Calculated properties

compound & system & theory & remark & result \\
\hline
the gas-phase reaction BCl(NH2)2 → B(NH2)2 + Cl & - & ωB97M-V//PBE0-D3(BJ) & not checked against measurements & BDE at 298 K 526.2 kJ mol⁻¹; reaction Gibbs free energy at 298 K and 1 bar 485 kJ mol⁻¹; reaction Gibbs free energy at 500 K and 1 bar 457 kJ mol⁻¹; reaction Gibbs free energy at 700 K and 1 bar 429 kJ mol⁻¹ \\
gas-phase reaction SiH4 → SiH3 + H & - & ωB97M-V//PBE0-D3(BJ) & - & BDE at 298 K 386.8 kJ mol⁻¹; reaction Gibbs free energy at 298 K and 1 bar 349 kJ mol⁻¹; reaction Gibbs free energy at 500 K and 1 bar 322 kJ mol⁻¹; reaction Gibbs free energy at 700 K and 1 bar 295 kJ mol⁻¹ \\
gas-phase reaction W(NEtMe)5 → W(NEtMe)4 + NEtMe & - & ωB97M(2)//PBE0-D3(BJ) & not checked against measurements & BDE at 298 K 194.1 kJ mol⁻¹ \\
gas-phase reaction SnHEt3 → SnEt3 + H & - & r²SCAN-D4//PBE0-D3(BJ) & - & BDE at 298 K 302.7 kJ mol⁻¹ \\
gas-phase reaction Ru(EtCp)(dmpd) → Ru(EtCp) + dmpd & dmpd: 2,4-dimethylpentadienyl & r²SCAN-D4//PBE0-D3(BJ) & not checked against measurements & BDE at 298 K 499.0 kJ mol⁻¹ \\
the gas-phase reaction BiCl2I → BiCl2 + I & - & ωB97M-V//PBE0-D3(BJ) & not checked against measurements & BDE at 298 K 175.4 kJ mol⁻¹; reaction Gibbs free energy at 298 K and 1 bar 138 kJ mol⁻¹; reaction Gibbs free energy at 500 K and 1 bar 112 kJ mol⁻¹; reaction Gibbs free energy at 700 K and 1 bar 85 kJ mol⁻¹ \\
gas-phase reaction Ga(acnac) → Ga + acnac & acnac: 4-methylamino-3-penten-2-onato & CCSD(T)//PBE0-D3(BJ) & not checked against measurements & BDE at 298 K 397.6 kJ mol⁻¹ \\
gas-phase reaction IrCl → Ir + Cl & - & ωB97M-V//PBE0-D3(BJ) & not checked against measurements; spin-orbit coupling is treated only roughly & BDE at 298 K 339.4 kJ mol⁻¹; reaction Gibbs free energy at 298 K and 1 bar 309 kJ mol⁻¹; reaction Gibbs free energy at 500 K and 1 bar 288 kJ mol⁻¹; reaction Gibbs free energy at 700 K and 1 bar 266 kJ mol⁻¹ \\
gas-phase reaction WI6 → WI5 + I & - & CCSD(T)//PBE0-D3(BJ) & - & BDE at 298 K 44.1 kJ mol⁻¹ \\
the gas-phase reaction ZrCl4 → ZrCl3 + Cl & - & r²SCAN-D4//PBE0-D3(BJ) & not checked against measurements & BDE at 298 K 481.3 kJ mol⁻¹ \\
gas-phase reaction InMe(NH2)2 → In(NH2)2 + Me & - & ωB97M(2)//PBE0-D3(BJ) & not checked against measurements & BDE at 298 K 273.3 kJ mol⁻¹ \\
gas-phase reaction InCl2(OtBu) → InCl2 + OtBu & - & r²SCAN-D4//PBE0-D3(BJ) & not checked against measurements & BDE at 298 K 273.6 kJ mol⁻¹ \\